Simulation summary

* Sc2CoGaSe in P4/nmm: r2SCAN (remark: metallic, and in good metals electrons carry most of the heat) bulk/shear modulus ratio 1.55, longitudinal sound velocity 5.47 km/s, transverse wave speed cT 3.22 km/s, mean sound speed 3.56 km/s, Debye temperature (ΘD) 404 K, minimum lattice thermal conductivity 0.96 W/(m·K)
* KNaAmF6 in P-1: r²SCAN shifted to the HSE06 gap long-wavelength refractive index 1.56, ε∞ 2.44, n(589 nm) 1.58, birefringence in the long-wavelength limit 0.042, Δn(589 nm) 0.048, Abbe coefficient 28
* Ca2BiSbO6 in P21/m: r²SCAN + SOC valence-band spin splitting 0.00 meV, valence-band spin-splitting coefficient α 0.00 eV Å, spin splitting ΔCB 0.00 meV, k-linear conduction-band spin-splitting coefficient 0.00 eV Å
* Na2Ba(SeO3)2 in P-1: r2SCAN mh* (27° from b*) 3.9 m_e, valence-band hole effective mass at an angle of 10° to a 4.8 m_e, hole eff. mass (10° from [1−1−1]) 6.9 m_e
* η-carbide-type W3Fe3N: r2SCAN mean Bader effective charge QB of W 0.61 e, mean Bader effective charge QB of Fe -0.05 e, mean Bader effective charge QB of N -1.69 e
* Ba2RhPd3As4 in P-4m2: r2SCAN mass density 7.88 g/cm³
* YAgGa2Al2 in P-3m1: r2SCAN worst-axis resistivity scaling figure of merit ρ0 × λ 29.4 ×10⁻¹⁶ Ω m²
* AcCrGeO6 in P-31c: r²SCAN+U formation energy -2.44 eV atom⁻¹
* C10H8Cu2N8 in P21/c: r²SCAN+rVV10 shifted to the HSE06 gap long-wavelength refractive index 2.13, ε∞ 4.53, n(589 nm) 2.55, birefringence in the long-wavelength limit 0.651, Δn(589 nm) 0.896, optical absorption edge at 1 μm⁻¹ (direct transitions only) 1.98 eV
* Mg5PdPb in P4/mmm: r2SCAN DOS at the Fermi level (SOC included) 0.25 per eV per atom
* CaAg2BiSb in P4/nmm: r²SCAN+rVV10 volume-specific absorption cross-section σ_abs/V of a small sphere in H₂O (400–700 nm) 12 μm²/μm³, volume-specific absorption cross-section σ_abs/V of a small sphere in H₂O (700–1350 nm) 9.1 μm²/μm³
* La2NpTaN6 in P21/c: r2SCAN per-atom electron population of the occupied Np(5f) states 3.7, occupied Np 5f band center relative to the valence band maximum -2.04 eV, per-atom electron population of the occupied Ta(5d) states 2.6, occupied Ta 5d band center relative to the valence band maximum -3.63 eV, per-atom electron population of the occupied N(2p) states 3.8, occupied N 2p band center relative to the valence band maximum -2.47 eV
* MnI2·2H2O in C2/m: r²SCAN+U+rVV10 E(VB) − E(VB−1) in the spin channel of the valence-band maximum 0.53 eV
* Ba3Au9Sn2 in Immm: r2SCAN worst-axis resistivity scaling figure of merit ρ0 × λ 31.1 ×10⁻¹⁶ Ω m²
* MgGa2Te4 in I-42m: r²SCAN+rVV10 stiffness matrix element C11 52.8 GPa, stiffness matrix element C12 38.4 GPa, stiffness matrix element C13 22.3 GPa, stiffness matrix element C33 42.3 GPa, stiffness matrix element C44 18.8 GPa, stiffness matrix element C66 34.1 GPa
* La4MgMo2O12 in P-1: r²SCAN+U magnetization M 0.00 μB/atom